{"formula": "yttrium nickelate", "sg": "P6₃cm", "xc": "r²SCAN+U", "density of states at the Fermi energy [per eV per atom]": 0.042}
{"formula": "In₃Sc₂", "sg": "Fdd2", "xc": "r²SCAN", "density of states at the Fermi energy [per eV per atom]": 0.68}
{"formula": "Ge₁₃PPtSi₁₇", "sg": "P1", "xc": "r²SCAN", "density of states at the Fermi energy [per eV per atom]": 0.15}
{"formula": "Ba₂InPd₄Zn₃", "sg": "P4̄m2", "xc": "r²SCAN", "density of states at the Fermi energy [per eV per atom]": 0.46}
{"formula": "Fe₂NbV", "sg": "P4/mmm", "xc": "r²SCAN", "density of states at the Fermi energy [per eV per atom]": 0.74}
{"formula": "FePt₁₄Rh", "sg": "Amm2", "xc": "r²SCAN", "density of states at the Fermi energy [per eV per atom]": 1.22}
{"formula": "CuMoNb₂", "sg": "P4/mmm", "xc": "r²SCAN", "density of states at the Fermi energy [per eV per atom]": 0.90}
{"formula": "H-phase CSTi₂", "xc": "r²SCAN", "density of states at the Fermi energy [per eV per atom]": 0.24}